First-principles data

Compound  System  Functional  Remark  Adsorption energy for molecular (undissociated) adsorption, negative if favourable [eV]
bare (100) face of TiN  RuO4 adsorbed on a full inhibitor layer of 3-hexyne (bound by hexyne → C6H9* + ½ H2; 2.8 per nm²), A = 1.78 nm² per cell  r²SCAN+rVV10  not checked against measurements; its electronic state is in doubt  -4.76
clean (110) facet of Mo  1-octanethiol adsorbed, A = 1.54 nm² per cell  optB88-vdW//r²SCAN+rVV10  not checked against measurements  -2.32
a-SiO2 (4.1 OH/nm²)  tricarbonyl(1,3-cyclohexadiene)ruthenium adsorbed on a full inhibitor layer of bis(dimethylamino)dimethylsilane (bound by SiMe2(NMe2)2 + H* → SiC4H12N* + C2H7N; 2.1 per nm²), less one molecule per cell,, A = 1.45 nm² per cell  optB88-vdW//r²SCAN+rVV10  not checked against measurements; one patch of a glass that a learned potential made; the reference layer relaxed to a lower form; the slab has a lower form  -0.93
a-HfO2 (6.7 OH/nm²)  dimethylbis(methylcyclopentadienyl)hafnium adsorbed on a full inhibitor layer of (dimethylamino)trimethylsilane (bound by SiMe3(NMe2) + H* → SiC3H9* + C2H7N; 2.5 per nm²), less one molecule per cell,, A = 1.19 nm² per cell  ωB97M-V//r²SCAN+rVV10  not checked against measurements; one patch of a glass that a learned potential made  -1.24
a-Al2O3 (7.2 OH/nm²)  MoF6 adsorbed on a full inhibitor layer of acetic acid (bound by AcOH + OH* → C2H3O2* + H2O; 5.4 per nm²), A = 1.11 nm² per cell  optB88-vdW//r²SCAN+rVV10  not checked against measurements; one patch of a glass that a learned potential made; the reference layer relaxed to a lower form; the slab has a lower form  -0.55
β-Si3N4(0001) slab carrying 6.0 OH and 6.0 NH surface groups per nm²  (ethylcyclopentadienyl)(pyrrolyl)ruthenium adsorbed, A = 1.50 nm² per cell  r²SCAN+rVV10  not checked against measurements; the slab has a lower form  -1.06
wurtzite CoO(0001) with 5.7 bridging OH per nm² (a model of cobalt's native oxide)  tricarbonyl(trimethylenemethane)ruthenium adsorbed on a full inhibitor layer of acetylacetone (enol) (bound by Hacac + OH* → C5H7O2* + H2O; 2.8 per nm²), 1.40 nm² cell  rev-vdW-DF2//r²SCAN+rVV10  not checked against measurements; this method nearly closes the oxide's gap  -0.51
clean (110) facet of W  Mo(CO)6 adsorbed on a full inhibitor layer of ethanol (bound by EtOH → C2H5O* + ½ H2; 6.7 per nm²), less one molecule per cell,, A = 1.48 nm² per cell  r²SCAN+rVV10  not checked against measurements; the reference layer relaxed to a lower form  -0.40
bare C54-TiSi2(001)  butylphosphonic acid adsorbed, 1.57 nm² cell  RPBE//r²SCAN+rVV10  not checked against measurements; the slab has a lower form  -1.01
clean (0001) facet of Ru  RuO4 adsorbed on a full inhibitor layer of butylamine (bound by BuNH2 → C4H10N* + ½ H2; 2.5 per nm²), A = 1.57 nm² per cell  rev-vdW-DF2//r²SCAN+rVV10  not checked against measurements  -4.54
clean (111) facet of Cu  tetrakis(dimethylamido)hafnium adsorbed on a full inhibitor layer of butanethiol (bound by BuSH → C4H9S* + ½ H2; 6.1 per nm²), A = 1.48 nm² per cell  optB88-vdW//r²SCAN+rVV10  not checked against measurements  -0.71
amorphous Si2N2O surface terminated with 1.7 NH2, 3.4 OH and 3.4 NH groups per nm²  PH3 adsorbed, A = 1.18 nm² per cell  r²SCAN+rVV10  not checked against measurements; one patch of a glass that a learned potential made; the slab has a lower form  -0.34